Computed values

α-cristobalite SiO₂(101) terminated by 4.9 non-geminal single silanol groups per nm², reaction O-SiHCl2* + H2O + H2O → O-SiHCl(OH)* + HCl + H2O (co-reactant's ligand exchange; following O-H* + SiHCl3 → O-SiHCl2* + HCl; the grafted Si is bonded to one O of the surface), 1.63 nm² supercell by ωB97M-V//r2SCAN+rVV10 with a CCSD(T) cluster correction (remark: not checked against measurements) => binding energy of both co-adsorbed molecules before reaction, negative if bound -1.18 eV, net reaction energy including product desorption, from separated reactants to separated products -0.37 eV, E_rxn with the gaseous product still adsorbed, relative to the separated reactants -1.10 eV, desorption energy E_des of both volatile products 0.73 eV